Computed values

With DFT (LDA), we obtain for Pb$_2$CdS$_2$Se [P$\bar{3}$m1] (at p = 2 GPa) an average volume per atom of 23.0 Å³ per atom. Calculations on In$_2$BNP$_2$ [Cm] with MACE-MPA-0 (machine-learned potential) yield an average volume per atom of 17.3 Å³ per atom.